* Au (I4/mmm), (100) surface, 15.2 Å film: MACE-MPA-0 (machine-learned potential) surface energy γ 0.98 J/m^2; vs expt.: Au (Fm-3m): mean surface energy 1.39 J/m² (at melting point)
* Ba2RuNbO6 (P4/mmm), N_O center (next to 2 Nb), with 16.7% nitrogen: PBEsol (remark: doubtful) net spin magnetization integrated over the cell 1.147 μB, maximum site-projected spin moment 0.770 μB